DFT results

DFT (PBE) run on Au₂Ni₃Sn₂(001) surface (C2/m, no. 12), 15.1 Å slab finished: mean distance to the nearest neighbour = 2.570 Å, distance between the film's outermost nuclei = 13.29 Å, shortest distance between two atoms = 2.522 Å
DFT (PBEsol) run on Cu₄OS₃, isolated sheet finished: mean distance to the nearest neighbour = 2.106 Å, height between the outermost atoms = 0.877 Å, lattice constant a = 6.050 Å, mean distance from O to its 4 nearest neighbours = 2.026 Å, mean distance from S to its 4 nearest neighbours = 2.240 Å
DFT (PBEsol) run on MgCdSSe (R3m), (11-20) surface, 6.2 Å film finished: mean distance to the nearest neighbour = 2.448 Å, distance between the film's outermost nuclei = 4.509 Å, shortest distance between two atoms = 2.376 Å
DFT (PBEsol) run on zinc-blende CTi(110) surface (F4̄3m, no. 216), 8.3 Å slab finished: mean distance to the nearest neighbour = 1.982 Å, distance between the film's outermost nuclei = 6.511 Å, shortest distance between two atoms = 1.963 Å